Calculated properties

compound & functional & remark & result \\
\hline
Bi-Ta-Nb-O glass (cation ratio Bi:Ta:Nb = 57:22:21) & r²SCAN+rVV10 & a learned potential made the glass & dens. 7.462 g/cm³; Young's modulus 53.395 GPa; mean number of nearest neighbours around a cation 5.598; average bond distance 2.172 angstrom; per-atom formation energy -2.176 eV atom⁻¹ \\
IZO glass (In:Zn = 79:21) & r²SCAN+rVV10 & a learned potential made the glass & dens. 6.768 g/cm³; Young's modulus 117.357 GPa; mean number of nearest neighbours around a cation 5.391; average bond distance 2.140 angstrom; per-atom formation energy -1.744 eV atom⁻¹ \\
amorphous B56La26Si18 oxide & r²SCAN+rVV10 & a learned potential made the glass & dens. 3.635 g/cm³; Young's modulus 61.127 GPa; mean number of nearest neighbours around a cation 4.496; average bond distance 1.941 angstrom; per-atom formation energy -2.989 eV atom⁻¹ \\
Se-Sb-As-Te glass (24 at.% Sb, 17 at.% As and 8 at.% Te, balance Se) & r²SCAN+rVV10 & a learned potential made the glass & mass density ρm 5.03 g/cm³ \\
non-crystalline Fe-B-P (14 at.% B and 9 at.% P, balance Fe) & r2SCAN & a learned potential made the glass & mass density ρm 7.15 g/cm³ \\
(Hf0.55Zr0.29Si0.16)O2 glass & r²SCAN+rVV10 & a learned potential made the glass & dens. 7.181 g/cm³; Young's modulus 136.025 GPa; mean number of nearest neighbours around a cation 6.045; average bond distance 2.064 angstrom; per-atom formation energy -3.571 eV atom⁻¹ \\
Bi-W-Nb-Ta-O glass (cation ratio Bi:W:Nb:Ta = 58:18:12:12) & r²SCAN+rVV10 & a learned potential made the glass & mass density ρm 7.52 g/cm³ \\
Sb-Te-Ge glass (34 at.% Te and 30 at.% Ge, balance Sb) & r²SCAN+rVV10 & a learned potential made the glass & mass density ρm 5.74 g/cm³ \\
amorphous Al54Hf37Y9 oxide & r²SCAN+rVV10 & a learned potential made the glass & dens. 6.035 g/cm³; Young's modulus 146.609 GPa; mean number of nearest neighbours around a cation 5.395; average bond distance 1.991 angstrom; per-atom formation energy -3.474 eV atom⁻¹ \\
amorphous Si54La40Ti6 oxide & r²SCAN+rVV10 & a learned potential made the glass & mass density ρm 4.36 g/cm³ \\
Si-Ba-Al-O glass (cation ratio Si:Ba:Al = 69:25:6) & r²SCAN+rVV10 & a learned potential made the glass & mass density ρm 3.19 g/cm³ \\
Sn-Si-Zn-In-O glass (cation ratio Sn:Si:Zn:In = 44:29:15:12) & r²SCAN+rVV10 & a learned potential made the glass & mass density ρm 5.28 g/cm³ \\
non-crystalline W-Al-Co-Mo (18 at.% Al, 13 at.% Co and 12 at.% Mo, balance W) & r2SCAN & a learned potential made the glass & dens. 14.073 g/cm³; mean coordination number (MCN) 12.562; average bond distance 2.796 angstrom; per-atom formation energy 0.244 eV atom⁻¹ \\
amorphous Fe71B23Ge6 & r2SCAN & a learned potential made the glass & dens. 7.315 g/cm³; mean coordination number (MCN) 11.89; average bond distance 2.460 angstrom; per-atom formation energy 0.002 eV atom⁻¹ \\
Al-Mg-Si-O glass (cation ratio Al:Mg:Si = 57:33:10) & r²SCAN+rVV10 & a learned potential made the glass & mass density ρm 3.00 g/cm³ \\
Hf-Ta-Nb-O glass (cation ratio Hf:Ta:Nb = 72:19:9) & r²SCAN+rVV10 & a learned potential made the glass & dens. 8.710 g/cm³; Young's modulus 136.835 GPa; mean number of nearest neighbours around a cation 6.361; average bond distance 2.073 angstrom; per-atom formation energy -3.496 eV atom⁻¹ \\
Si-Sr-Ti-O glass (cation ratio Si:Sr:Ti = 50:41:9) & a learned potential & - & dens. 3.427 g/cm³; number density of atoms 67.048 atoms/nm³; mean cation co-ordination number 5.344 \\
amorphous Ti68Bi32 oxide & r²SCAN+rVV10 & a learned potential made the glass & mass density ρm 5.85 g/cm³ \\
amorphous In18Ag14Te68 & r²SCAN+rVV10 & a learned potential made the glass & dens. 6.251 g/cm³; Young's modulus 28.781 GPa; mean coordination number (MCN) 3.523; average bond distance 2.864 angstrom; per-atom formation energy -0.120 eV atom⁻¹ \\
amorphous Ti77Hf23 oxide & r²SCAN+rVV10 & a learned potential made the glass & mass density ρm 5.36 g/cm³ \\
Sn-Zn-Ga-In-O glass (cation ratio Sn:Zn:Ga:In = 45:28:19:8) & r²SCAN+rVV10 & a learned potential made the glass & mass density ρm 6.18 g/cm³ \\
Te-Se-As-Sb glass (24 at.% Se, 13 at.% As and 10 at.% Sb, balance Te) & r²SCAN+rVV10 & a learned potential made the glass & mass density ρm 5.41 g/cm³ \\
Al-Nb-O glass (cation ratio Al:Nb = 89:11) & r²SCAN+rVV10 & a learned potential made the glass & mass density ρm 3.47 g/cm³ \\
amorphous Si52Al37B11 oxynitride with 52% N & r²SCAN+rVV10 & a learned potential made the glass & dens. 2.866 g/cm³; Young's modulus 174.647 GPa; mean number of nearest neighbours around a cation 3.955; average bond distance 1.733 angstrom; per-atom formation energy -1.973 eV atom⁻¹ \\